- vacant O site near the boundary between Al2SiO5 and GaN(0001), 3.0 Å into the amorphous Al2SiO5 from interface 1, the Ga face, (0001), of GaN against Al2SiO5, total charge 0, reaction: the O vacancy + H2 → 2 H on its cations: RPBE (remark: one path at one site in one model; may include a change elsewhere in the stack; not checked against measurements) ΔE_IS vs. neutral site + H2(g) 0.92 eV, E_TS relative to neutral site + H2(g) 1.84 eV, FS energy referenced to the separated reactants, neutral site and gas-phase H2 0.54 eV